Computed values

| compound | case | method | maximum atomic displacement in the slab as the GeCl clears the surface [Å] |
|---|---|---|---|
| (100) germanium substrate, originally bare with buckled dimers in a p(2×2) pattern, that has taken up 0.8 × 10¹⁴ HCl/cm² | recoil ejection of GeCl from the surface, COM kick to GeCl along the outward normal, E<sub>recoil</sub> = 6.716 eV, 3 Ge-Ge bonds to slab, group's Ge at depth 2.04 Å from topmost atom, A<sub>cell</sub> = 1.28 nm², T = 0 K, one run | r2SCAN molecular dynamics | 1.45 |